First-principles data

| Crystal | System | Method | Result |
|---|---|---|---|
| neutral As atom interacting with a neutral Ir atom in vacuum | minimum-energy electronic state among those found | scalar-relativistic r²SCAN | HOMO level at 0.8 Å separation -4.68 eV; HOMO level at 0.9 Å separation -4.85 eV; HOMO level at 1 Å separation -4.72 eV; HOMO level at 1.1 Å separation -4.08 eV; HOMO level at 1.2 Å separation -4.44 eV; HOMO level at 1.3 Å separation -5.05 eV |
| an isolated pair of neutral Y and Ba atoms | lowest electronic state found | scalar-relativistic r²SCAN | HOMO level at 0.8 Å separation -2.49 eV; HOMO level at 0.9 Å separation -3.26 eV; HOMO level at 1 Å separation -3.53 eV; HOMO level at 1.1 Å separation -3.86 eV; HOMO level at 1.2 Å separation -3.46 eV; HOMO level at 1.3 Å separation -4.01 eV |
| neutral Si atom interacting with a neutral V atom in vacuum | minimum-energy electronic state among those found | scalar-relativistic r²SCAN | HOMO level at 0.45 Å separation -3.86 eV; HOMO level at 0.5 Å separation -4.36 eV; HOMO level at 0.6 Å separation -4.79 eV; HOMO level at 0.7 Å separation -4.00 eV; HOMO level at 0.8 Å separation -3.91 eV; HOMO level at 0.9 Å separation -3.44 eV |
| isolated neutral Si–Si atom pair | minimum-energy electronic state among those found | scalar-relativistic r²SCAN | HOMO level at 0.9 Å separation -7.22 eV; HOMO level at 1 Å separation -7.24 eV; HOMO level at 1.1 Å separation -7.31 eV; HOMO level at 1.2 Å separation -7.43 eV; HOMO level at 1.3 Å separation -7.05 eV; HOMO level at 1.4 Å separation -6.70 eV |
| an isolated pair of neutral Na and P atoms | lowest electronic state found | scalar-relativistic r²SCAN | HOMO level at 1.4 Å separation -4.51 eV; HOMO level at 1.5 Å separation -4.44 eV; HOMO level at 1.6 Å separation -4.21 eV; HOMO level at 1.8 Å separation -3.83 eV; HOMO level at 2 Å separation -3.58 eV; HOMO level at 2.2 Å separation -3.83 eV |